(210) orthorhombic Zr<sub>5</sub>RuSb<sub>2</sub> surface [Pbcn]
functional: DFT-PBEsol
surface energy: 1.6 J/m²

strontianite (SrCO3) [Pnma], (100) surface
functional: r2SCAN+rVV10
surface energy: 0.7 J/m²

(0001) trigonal Fe<sub>2</sub>Co<sub>3</sub>Ge surface [P-3m1]
functional: DFT-r2SCAN
surface energy: 2.2 J/m²

(001) ThCr2Si2-type LaCo<sub>2</sub>Si<sub>2</sub> surface
functional: DFT-r2SCAN
surface energy: 1.4 J/m²

(01-18) rhombohedral CdAlBiTe surface [R3m]
functional: r2SCAN+rVV10
surface energy: 0.5 J/m²

(100) tetragonal Nb<sub>8</sub>Re surface [I4/mmm]
functional: DFT-r2SCAN
surface energy: 2.5 J/m²

(21-30) hexagonal Sc<sub>3</sub>CuAl<sub>3</sub>Si<sub>2</sub> surface [P-62m]
functional: DFT-r2SCAN
surface energy: 1.4 J/m²

(010) orthorhombic CdInON surface [Pca2<sub>1</sub>]
functional: DFT-r2SCAN
surface energy: 0.9 J/m²

(111) pyrochlore Mn<sub>2</sub>Sc<sub>2</sub>O<sub>7</sub> surface
functional: DFT-r2SCAN
remark: may be polar
surface energy: 1.6 J/m²

(213) D022 Pd<sub>3</sub>In surface
functional: DFT-r2SCAN
surface energy: 1.5 J/m²

(113) tetragonal AgBiOS surface [P4/nmm]
functional: r2SCAN+rVV10
surface energy: 0.8 J/m²

CsSbI4 [C2/c], (110) surface
functional: r2SCAN+rVV10
surface energy: 0.1 J/m²

Y2Mn5Co12 [R-3m], (0001) surface
functional: DFT-r2SCAN
surface energy: 1.8 J/m²

(101) orthorhombic LaAuS<sub>2</sub> surface [Pnnm]
functional: DFT-r2SCAN
surface energy: 0.5 J/m²

NaHgGe [P21/c], (011) surface
functional: DFT-r2SCAN
surface energy: 0.4 J/m²

(100) tetragonal NiRh<sub>2</sub>InB surface [P4/mmm], nonmagnetic calculation
functional: DFT-r2SCAN
surface energy: 1.8 J/m²

(01-11) trigonal KLa<sub>12</sub>Ag<sub>3</sub>Ge<sub>4</sub>S<sub>28</sub> surface [P3]
functional: DFT-r2SCAN
remark: may be polar
surface energy: 0.7 J/m²

Cd2Nb2O7 [Fd-3m], (111) surface
functional: DFT-r2SCAN
remark: may be polar
surface energy: 1.8 J/m²

(011) orthorhombic YAlC surface [Cmcm]
functional: r2SCAN+D4
surface energy: 1.5 J/m²

(101) TiNiSi-type MnCoSi surface
functional: DFT-r2SCAN
surface energy: 1.9 J/m²

(120) monoclinic NiWO<sub>4</sub> surface [P2/c]
functional: DFT-r2SCAN
surface energy: 1.0 J/m²

InSbS4 [P2/m], (010) surface
functional: r2SCAN+rVV10
surface energy: 0.4 J/m²

(10-11) trigonal KNiIO<sub>6</sub> surface [P312], nonmagnetic calculation
functional: r2SCAN+U
remark: may be polar
surface energy: 0.7 J/m²

(22-1) monoclinic In<sub>5</sub>As<sub>3</sub>Se<sub>3</sub> surface [Cm]
functional: DFT-r2SCAN
surface energy: 0.6 J/m²

(100) monoclinic K<sub>2</sub>TaNiSe<sub>4</sub> surface [C2/c]
functional: r2SCAN+rVV10
surface energy: 0.2 J/m²

(110) orthorhombic Sr<sub>2</sub>SnS<sub>4</sub> surface [Ama2]
functional: DFT-r2SCAN
surface energy: 0.4 J/m²

(11-3) monoclinic Ba<sub>3</sub>SrRu<sub>2</sub>O<sub>9</sub> surface [C2/c]
functional: DFT-r2SCAN
remark: perhaps lowered by a distortion
surface energy: 1.0 J/m²

(111) monoclinic NaSbBr<sub>4</sub> surface [P2/c]
functional: r2SCAN+rVV10
surface energy: 0.2 J/m²

Hf2InGa2 [P4/mbm], (110) surface
functional: DFT-r2SCAN
surface energy: 1.4 J/m²

SmOF [R-3m], (0001) surface
functional: DFT-r2SCAN
surface energy: 0.5 J/m²

(111) orthorhombic PbGeS<sub>2</sub> surface [Pmc2<sub>1</sub>]
functional: r2SCAN+rVV10
surface energy: 0.5 J/m²

(001) tetragonal Li<sub>4</sub>OI<sub>2</sub> surface [I4/mmm]
functional: r2SCAN+D4
surface energy: 0.1 J/m²